Within LC-ωPBE-D3(BJ)/SMD//B3LYP-D4, OH⁻ attack on a Si(OSiH3)F2-OSiH3 cluster representing SiO2 with Si–O bond rupture in aqueous medium (1 further explicit water, etchant at 1 mol/L, associative path) (remark: this method missed its lab check; the change with temperature is unreliable; with so few waters the barrier may be far off) is found to have a decadic logarithm of the Eyring–Polanyi rate per bond in s⁻¹ at 80 °C with etchant at 1 mol dm⁻³ of 2.7.
Within DFT-PBEsol, the antipolar Pbca phase of ZrO2 with Mg substituted on 6.25% of the cation sites and 3.12% of the O sites vacant for charge compensation (clamped to the polar phase's (001) plane at -2% biaxial strain, in its own lowest orientation, one quasi-random Zr30Mg2O62 cell) (remark: not checked against measurements) is found to have an energy difference ΔE w.r.t. the monoclinic (m) film of 3.7 meV per formula unit.